A15 V3Pd
functional: PBEsol
mean density of states in a window of roughly ±0.2 eV centred on EF: 1.613 states/eV per atom
Hill shear modulus: 84.62 GPa
modulus of elasticity (Hill average): 224.5 GPa
C11: 379.4 GPa
C12: 134.1 GPa
C44: 65.74 GPa